Calculated properties

An O atom (bonded to 2 In and 1 Ga; 2.92 Å from the defect) at interstitial H (charge +1; as a hydroxyl; nearest metals In at 2.5 Å, In at 2.5 Å, Zn at 2.6 Å, In at 2.7 Å and In at 2.7 Å) in reduced-density amorphous InGaZnO4 (ρ = 4.75 g cm⁻³) was studied in HSE06 on r2SCAN geometries (remark: such values missed their lab check; a learned potential made the glass), where its C_Q (e²qQ/h) of ¹⁷O equals 4.28 MHz.